First-principles data

When an isolated system of one neutral technetium atom and one neutral tungsten atom (lowest electronic state found, relative to the separated-atom limit) is calculated with scalar-relativistic r2SCAN (remark: not checked against measurements), the interaction energy ΔE_int at 0.35 Å is 10605.0 eV, the interaction energy ΔE_int at 0.4 Å is 7258.9 eV, the interaction energy ΔE_int at 0.45 Å is 5062.3 eV, the interaction energy ΔE_int at 0.5 Å is 3559.0 eV, the interaction energy ΔE_int at 0.6 Å is 1887.2 eV and the interaction energy ΔE_int at 0.7 Å is 1074.3 eV.